First-principles data

compound	symmetry	functional	result
ordered Mg0.5Cd0.5Te	Pm, no. 6	r²SCAN+rVV10	mean Bader charge (Mg) 1.61 e; mean Bader charge (Cd) 0.56 e; mean Bader charge (Te) -1.08 e
Ag2BeSnTe4	I-42m, no. 121	r²SCAN+rVV10	mean Bader charge (Ag) 0.13 e; mean Bader charge (Be) 1.54 e; mean Bader charge (Sn) 0.82 e; mean Bader charge (Te) -0.65 e
Ba2CeThO6	P21/c, no. 14	r²SCAN	mean Bader charge (Ba) 1.57 e; mean Bader charge (Ce) 2.33 e; mean Bader charge (Th) 2.68 e; mean Bader charge (O) -1.36 e
LiPaAsO	P4/nmm, no. 129	r²SCAN	mean Bader charge (Li) 0.85 e; mean Bader charge (Pa) 2.30 e; mean Bader charge (As) -1.83 e; mean Bader charge (O) -1.32 e
Co8RuSe8	Fm-3m, no. 225	r²SCAN	mean Bader charge (Co) 0.42 e; mean Bader charge (Ru) 0.38 e; mean Bader charge (Se) -0.47 e
KYHgSe3	Cmcm, no. 63	r²SCAN+rVV10	mean Bader charge (K) 0.83 e; mean Bader charge (Y) 1.98 e; mean Bader charge (Hg) 0.20 e; mean Bader charge (Se) -1.00 e
Mg4Pt5Ga	P4/mmm, no. 123	r²SCAN	mean Bader charge (Mg) 1.62 e; mean Bader charge (Pt) -1.48 e; mean Bader charge (Ga) 0.90 e
K11Cd2Sb5	P-1, no. 2	r²SCAN+rVV10	mean Bader charge (K) 0.72 e; mean Bader charge (Cd) 0.09 e; mean Bader charge (Sb) -1.63 e